First-principles data

Formula; System; Method; Remark; Result
gas-phase reaction V(OMe)4 + NH3 → V(NH2)(OMe)3 + MeOH; -; PBE0-D3(BJ); not checked against measurements; "reaction enthalpy at 298 K 46.8 kJ mol⁻¹; ΔrS(298 K, 1 bar) 22 J/(mol K)"
the gas-phase ligand exchange MoH2Cp2 + AlCl3 → MoHCp2Cl + AlHCl2; -; r²SCAN-D4//ωB97X-D3(BJ); not checked against measurements; enthalpy of reaction at 298 K 86.1 kJ mol⁻¹
gas-phase reaction Ge(NEt2)4 + H2S → Ge(NEt2)3(SH) + HNEt2; -; ωB97M(2)//PBE0-D3(BJ); not checked against measurements; reaction enthalpy at 298 K -40.4 kJ mol⁻¹
the gas-phase silylation In(CH3)3 + SiH4 → In(SiH3)(CH3)2 + CH4; -; CCSD(T)//ωB97X-D3(BJ); not checked against measurements; enthalpy of reaction at 298 K -44.9 kJ mol⁻¹
the gas-phase reaction SiMe(OMe)3 + NH3 → SiMe(NH2)(OMe)2 + MeOH; -; r²SCAN-D4//PBE0-D3(BJ); not checked against measurements; reaction enthalpy at 298 K 49.9 kJ mol⁻¹
gas-phase reaction Al(C2H5)2Br → Al(C2H5) + CH3CH2Br; -; rev-vdW-DF2//PBE0-D3(BJ); not checked against measurements; reaction enthalpy at 298 K 295.2 kJ mol⁻¹
gas-phase reaction Ir(iPr-amd)(cod) + H2 → IrH(cod) + HiPr-amd; cod: 1,5-cyclooctadiene, iPr-amd: N,N'-diisopropylacetamidinato; ωB97M-V//PBE0-D3(BJ); not checked against measurements; "reaction enthalpy at 298 K 168.5 kJ mol⁻¹; ΔG_rxn at 298 K and 1 bar 139 kJ mol⁻¹; ΔG_rxn at 500 K and 1 bar 118 kJ mol⁻¹; ΔG_rxn at 700 K and 1 bar 97 kJ mol⁻¹"
gas-phase reaction MoCl4 + SiH4 → MoHCl3 + SiH3Cl; -; PBE0-D3(BJ); not checked against measurements; "reaction enthalpy at 298 K 24.1 kJ mol⁻¹; ΔrS(298 K, 1 bar) 28 J/(mol K)"
gas-phase formation of Pt(SiH₃)(CH₃)(CO)₂ and CH₄ from Pt(CH₃)₂(CO)₂ and SiH₄ by silylation; -; ωB97M-V//ωB97X-D3(BJ); not checked against measurements; "enthalpy of reaction at 298 K -91.4 kJ mol⁻¹; Gibbs free energy of the products relative to the reactants at 100 °C and 1 bar -89.7 kJ mol⁻¹; Gibbs free energy of the products relative to the reactants at 200 °C and 1 bar -89.2 kJ mol⁻¹; Gibbs free energy of the products relative to the reactants at 300 °C and 1 bar -88.6 kJ mol⁻¹; Gibbs free energy of the products relative to the reactants at 400 °C and 1 bar -87.9 kJ mol⁻¹"
gas-phase reaction AsH2(OiPr) → AsH + iPrOH; -; CCSD(T)//PBE0-D3(BJ); not checked against measurements; reaction enthalpy at 298 K 127.6 kJ mol⁻¹
the gas-phase reaction AlH2F → AlH2 + F; -; optB88-vdW//PBE0-D3(BJ); not checked against measurements; reaction enthalpy at 298 K 664.5 kJ mol⁻¹
gas-phase reaction Si(OCH3)3(CH2CH2CH3) + SiH3NHSiH3 → Si(OCH3)2(N(SiH3)2)(CH2CH2CH3) + CH3OH; "second reactant: a molecular model of an imide bridge; surface modeled: silicon nitride"; PBE0-D3(BJ)//ωB97X-D3(BJ); not checked against measurements; enthalpy of reaction at 298 K 17.3 kJ mol⁻¹
gas-phase ligand exchange between CuI and Al(CH₃)₃ to form Cu(CH₃) and Al(CH₃)₂I; -; PBE0-D3(BJ)//ωB97X-D3(BJ); not checked against measurements; enthalpy of reaction at 298 K 23.2 kJ mol⁻¹
gas-phase reaction Al(OiPr)3 + H2S → Al(OiPr)2(SH) + iPrOH; -; ωB97M(2)//PBE0-D3(BJ); not checked against measurements; reaction enthalpy at 298 K 26.1 kJ mol⁻¹
MoO₂I₂ + HCHO → Mo(HCOO)(OH)I₂ (addition, gas phase); -; CCSD(T)//ωB97X-D3(BJ); not checked against measurements; enthalpy of reaction at 298 K -13.9 kJ mol⁻¹
the gas-phase protolysis AlH(CH3)2 + CH3OH → Al(CH3O)(CH3)2 + H2; -; CCSD(T)//ωB97X-D3(BJ); -; enthalpy of reaction at 298 K -133.9 kJ mol⁻¹